| Formula | Space group | Theory | Remark | Result |
|---|---|---|---|---|
| CaPdAl6 | P4/mmm | PET-OMAD-S (machine-learned potential) | - | C44 45.75 GPa; Hill-averaged Poisson ratio 0.275; polycrystalline longitudinal elastic wave velocity v_l 6.095 km s⁻¹; transverse wave speed c_T in a polycrystalline solid 3.398 km s⁻¹; Debye temperature from elastic wave velocities 421.4 K |
| tetragonal Hg2PbMgTe4 | I-42m, No. 121 | r²SCAN | - | C44 -1.35 GPa |
| Ta6TiV3Ag2 | I4mm | MACE-MPA-0 (machine-learned potential) | doubtful: it relaxed to a cell whose proportions differ from the given one's by over 8% | C44 47.82 GPa; Hill-averaged Poisson ratio 0.394; polycrystalline longitudinal elastic wave velocity v_l 3.850 km s⁻¹; transverse wave speed c_T in a polycrystalline solid 1.612 km s⁻¹; Debye temperature from elastic wave velocities 211.1 K |
| tetragonal ZnRb2F2I2 | I4/mmm, No. 139 | SevenNet-0 (machine-learned potential) | - | C44 4.65 GPa; Hill-averaged Poisson ratio 0.305 |